Calculated properties

AlH3(N(CH3)3) adsorbed on Al-terminated θ-CuAl2(001) precovered with 1.1 iPr-amd per nm², 1.83 nm² cell, iPr-amd: N,N'-diisopropylacetamidinate | RPBE//rev-vdW-DF2 (remark: the same calculation in rev-vdW-DF2 missed its lab check on clean surfaces; the clean surface's cell may differ in width) | ΔΔE_ads vs. clean surface (positive = weaker binding) 0.62 eV
CH2CH2I* on O-precovered Mo(110), 10.7 O nm⁻², surface cell area 1.12 nm² | r2SCAN+rVV10//rev-vdW-DF2 (remark: the same calculation in rev-vdW-DF2 missed its lab check on clean surfaces; the layer rearranges into a higher form than its reference, and a lower one may exist; the layer has a lower arrangement that the search missed) | energy of formation from CH4(g), HI(g) and H2(g) 0.89 eV